Q: What does DFT (r2SCAN) give for Cu3TaTe4 in P-43m?
A: The average volume per atom is 26 A^3/atom.